crystal  space group  case  method  lattice constant a [Å]  lattice constant b [Å]  lattice constant c [Å]  density [g/cm³]  mean distance to the nearest neighbour [Å]  shortest distance from Hg to its first shell of neighbours [Å]
HgPtCl6  C2/m  -1.5% axial strain in the [001] direction  HSE06+D3  6.483  10.65  6.262  4.961  2.349  2.598